{"formula": "Ni(O2CH)⁻ + O2CH channel of dissociative attachment to Ni(O2CH)2 in the gas phase", "xc": "ωB97M-V//ωB97X-D3(BJ)", "remark": "not checked against measurements; a ground state's spin is unsure", "reaction threshold energy from thermochemistry at 0 K [eV]": 3.39}
{"formula": "gas-phase dissociative ionization e⁻ + YHEt2 → YEt2⁺ + H + 2 e⁻", "xc": "B2GP-PLYP-D3(BJ)//ωB97X-D3(BJ)", "remark": "not checked against measurements", "reaction threshold energy from thermochemistry at 0 K [eV]": 8.17}